When an ultrathin sheet of Mo3Se3Te5Zr [Pm, monoclinic] (2 layers thick) is calculated with vdW-DF-C09, the electronic DOS in a window of about ±0.2 eV centered on the Fermi energy is 0.450 states/eV per atom.
When rutile O2V [P4_2/mnm, tetragonal] is calculated with DFT (PBEsol), the electronic DOS in a window of about ±0.2 eV centered on the Fermi energy is 0.502 states/eV per atom, the DOS spin polarization near E_F is 82.87 % and the maximum local spin moment is 1.015 μ_B.
We ran DFT (PBE) on a (110)-oriented PtRh surface [P4/mmm, tetragonal] (t_film = 9.6 Å) and found that its electronic DOS in a window of about ±0.2 eV centered on the Fermi energy is 1.854 states/eV per atom.
We ran r2SCAN meta-GGA on the (100) surface of KCoMnAs2 [I-4m2] (7.6 Å film) (remark: doubtful) and found that its electronic DOS in a window of about ±0.2 eV centered on the Fermi energy is 0.340 states/eV per atom, its DOS spin polarization near E_F is 31.39 % and its maximum local spin moment is 3.473 μ_B.
We ran DFT (PBE) on a (11-20) film of AlAs (about 9 Å thick, with N for the outermost As) and found that its electronic DOS in a window of about ±0.2 eV centered on the Fermi energy is 0.518 states/eV per atom.
We ran PBE+D3(BJ) on CdSnTe3 [R3m, rhombohedral] and found that its electronic DOS in a window of about ±0.2 eV centered on the Fermi energy is 0.564 states/eV per atom.
When a (001)-oriented bcc Fe surface (t_film = 8.5 Å) is calculated with r2SCAN meta-GGA, the electronic DOS in a window of about ±0.2 eV centered on the Fermi energy is 0.600 states/eV per atom, the DOS spin polarization near E_F is -55.44 % and the maximum local spin moment is 3.182 μ_B.
When a (010)-oriented ordered NbAs0.5P0.5 surface [Imm2, orthorhombic] (t_film = 6.9 Å) is calculated with DFT (PBEsol), the electronic DOS in a window of about ±0.2 eV centered on the Fermi energy is 0.658 states/eV per atom.